DFT-r2SCAN predicts that La5CO4 (I4/m) has an interband ε2 (3 eV) of 2.6 and an interband ε2 (5 eV) of 2.8.
DFT-r2SCAN gives Cu2 Sc1 Zn9 (I4_1/amd, tetragonal) an interband ε2 (3 eV) of 23 and an interband ε2 (5 eV) of 4.5.
DFT-r2SCAN predicts that Ba4Ag3Au (Pmm2) has an interband ε2 (3 eV) of 4.5 and an interband ε2 (5 eV) of 3.5.
DFT-r2SCAN predicts that Ga1 Mn1 Pt1 (P-62m, hexagonal) has an interband ε2 (3 eV) of 13 and an interband ε2 (5 eV) of 9.0.
DFT-r2SCAN gives Ca6CuAg5 (Cmmm) an interband ε2 (0.5 eV) of 2.4, an interband ε2 (0.75 eV) of 2.0, an interband ε2 (1 eV) of 3.0, an interband ε2 (1.25 eV) of 4.9, an interband ε2 (1.5 eV) of 6.6 and an interband ε2 (2 eV) of 7.7.
DFT-r2SCAN predicts that Au1 Cu1 Y2 (Amm2, orthorhombic) has an interband ε2 (3 eV) of 5.6 and an interband ε2 (5 eV) of 4.4.
DFT-r2SCAN predicts that Ca1 Mg2 Rh2 (P4/mbm, tetragonal) has an interband ε2 (0.5 eV) of 52, an interband ε2 (0.75 eV) of 48, an interband ε2 (1 eV) of 39, an interband ε2 (1.25 eV) of 26, an interband ε2 (1.5 eV) of 17 and an interband ε2 (2 eV) of 12.
DFT-r2SCAN predicts that Hf3AsN (Cmcm) has an interband ε2 (0.5 eV) of 42, an interband ε2 (0.75 eV) of 40, an interband ε2 (1 eV) of 37, an interband ε2 (1.25 eV) of 31, an interband ε2 (1.5 eV) of 28 and an interband ε2 (2 eV) of 19.
DFT-r2SCAN predicts that Al5 Ca1 Pt3 (Cmcm, orthorhombic) has an interband ε2 (0.5 eV) of 71, an interband ε2 (0.75 eV) of 48, an interband ε2 (1 eV) of 31, an interband ε2 (1.25 eV) of 29, an interband ε2 (1.5 eV) of 25 and an interband ε2 (2 eV) of 12.
DFT-r2SCAN gives Cu3 Hf2 Ni1 (P4mm, tetragonal) an interband ε2 (3 eV) of 20 and an interband ε2 (5 eV) of 11.
DFT-r2SCAN predicts that Ga1 Sn1 Ti6 (Pm-3, cubic) has an interband ε2 (3 eV) of 12 and an interband ε2 (5 eV) of 8.1.
r2SCAN+rVV10 gives Pd1 S4 Se2 Ta2 (C2/m, monoclinic) an interband ε2 (0.5 eV) of 3.5, an interband ε2 (0.75 eV) of 2.6, an interband ε2 (1 eV) of 6.6, an interband ε2 (1.25 eV) of 5.7, an interband ε2 (1.5 eV) of 4.4 and an interband ε2 (2 eV) of 6.0.
DFT-r2SCAN predicts that S1 Sc1 Y1 (Pmmn, orthorhombic) has an interband ε2 (0.5 eV) of 54, an interband ε2 (0.75 eV) of 35, an interband ε2 (1 eV) of 23, an interband ε2 (1.25 eV) of 21, an interband ε2 (1.5 eV) of 18 and an interband ε2 (2 eV) of 10.
DFT-r2SCAN predicts that B2 PdBe (Pm-3m, cubic) has an interband ε2 (0.5 eV) of 22, an interband ε2 (0.75 eV) of 24, an interband ε2 (1 eV) of 18, an interband ε2 (1.25 eV) of 13, an interband ε2 (1.5 eV) of 11 and an interband ε2 (2 eV) of 9.2.
DFT-r2SCAN predicts that Au1 Ba1 Pd1 Sn2 (P4/nmm, tetragonal) has an interband ε2 (3 eV) of 8.3 and an interband ε2 (5 eV) of 5.7.
DFT-r2SCAN predicts that Ag5 Ba6 In1 (Immm, orthorhombic) has an interband ε2 (3 eV) of 8.4 and an interband ε2 (5 eV) of 4.2.
DFT-r2SCAN gives Al8 Mo1 Sc3 (R3m, rhombohedral) an interband ε2 (0.5 eV) of 63, an interband ε2 (0.75 eV) of 48, an interband ε2 (1 eV) of 40, an interband ε2 (1.25 eV) of 38, an interband ε2 (1.5 eV) of 33 and an interband ε2 (2 eV) of 28.
DFT-r2SCAN predicts that Bi1 Rh8 Y3 (R3m, rhombohedral) has an interband ε2 (0.5 eV) of 108, an interband ε2 (0.75 eV) of 81, an interband ε2 (1 eV) of 55, an interband ε2 (1.25 eV) of 56, an interband ε2 (1.5 eV) of 49 and an interband ε2 (2 eV) of 24.
r2SCAN+rVV10 predicts that Bi3 Pt1 Sr1 (Pmn2_1, orthorhombic) has an interband ε2 (0.5 eV) of 60, an interband ε2 (0.75 eV) of 40, an interband ε2 (1 eV) of 25, an interband ε2 (1.25 eV) of 27, an interband ε2 (1.5 eV) of 22 and an interband ε2 (2 eV) of 17.
DFT-r2SCAN predicts that Au2 Bi1 Pd3 (P-3m1, trigonal) has an interband ε2 (3 eV) of 12 and an interband ε2 (5 eV) of 6.3.
DFT-r2SCAN gives Ba3 O6 Zr2 (I4/mmm, tetragonal) an interband ε2 (0.5 eV) of 6.9, an interband ε2 (0.75 eV) of 4.3, an interband ε2 (1 eV) of 4.6, an interband ε2 (1.25 eV) of 3.3, an interband ε2 (1.5 eV) of 1.8 and an interband ε2 (2 eV) of 1.1.
DFT-r2SCAN gives Nb1 Ni8 Sc3 (R3m, rhombohedral) an interband ε2 (3 eV) of 15 and an interband ε2 (5 eV) of 7.5.
r2SCAN+rVV10 gives Br1 Hg4 (C2/m, monoclinic) an interband ε2 (0.5 eV) of 0.18, an interband ε2 (0.75 eV) of 1.6, an interband ε2 (1 eV) of 5.5, an interband ε2 (1.25 eV) of 9.5, an interband ε2 (1.5 eV) of 14 and an interband ε2 (2 eV) of 11.
DFT-r2SCAN predicts that Al1 V3 (P4/mmm, tetragonal) has an interband ε2 (0.5 eV) of 30, an interband ε2 (0.75 eV) of 34, an interband ε2 (1 eV) of 32, an interband ε2 (1.25 eV) of 32, an interband ε2 (1.5 eV) of 38 and an interband ε2 (2 eV) of 26.
DFT-r2SCAN gives La1 Pd1 Ru1 Si2 (I-4m2, tetragonal) an interband ε2 (0.5 eV) of 41, an interband ε2 (0.75 eV) of 36, an interband ε2 (1 eV) of 30, an interband ε2 (1.25 eV) of 20, an interband ε2 (1.5 eV) of 18 and an interband ε2 (2 eV) of 18.
DFT-r2SCAN gives Au1 N1 Sc4 Si1 (Cmcm, orthorhombic) an interband ε2 (0.5 eV) of 23, an interband ε2 (0.75 eV) of 33, an interband ε2 (1 eV) of 27, an interband ε2 (1.25 eV) of 20, an interband ε2 (1.5 eV) of 18 and an interband ε2 (2 eV) of 18.
DFT-r2SCAN gives In3 Ir1 Ni2 Y3 (P-62m, hexagonal) an interband ε2 (0.5 eV) of 71, an interband ε2 (0.75 eV) of 47, an interband ε2 (1 eV) of 29, an interband ε2 (1.25 eV) of 21, an interband ε2 (1.5 eV) of 17 and an interband ε2 (2 eV) of 15.
DFT-r2SCAN predicts that Pd4AgSn (C2/m) has an interband ε2 (3 eV) of 9.7 and an interband ε2 (5 eV) of 5.8.
DFT-r2SCAN gives Ti2CrNi (P4/mmm) an interband ε2 (0.5 eV) of 51, an interband ε2 (0.75 eV) of 39, an interband ε2 (1 eV) of 34, an interband ε2 (1.25 eV) of 30, an interband ε2 (1.5 eV) of 24 and an interband ε2 (2 eV) of 18.
DFT-r2SCAN gives Co1 Rh1 Sn1 Ti1 (F-43m, cubic) an interband ε2 (3 eV) of 24 and an interband ε2 (5 eV) of 10.
DFT-r2SCAN gives Mg2Pt9Sb (P4/mmm) an interband ε2 (0.5 eV) of 57, an interband ε2 (0.75 eV) of 29, an interband ε2 (1 eV) of 34, an interband ε2 (1.25 eV) of 34, an interband ε2 (1.5 eV) of 39 and an interband ε2 (2 eV) of 38.
DFT-r2SCAN gives Ir1 Ni1 Ru1 V1 (Pmmm, orthorhombic) an interband ε2 (3 eV) of 30 and an interband ε2 (5 eV) of 7.0.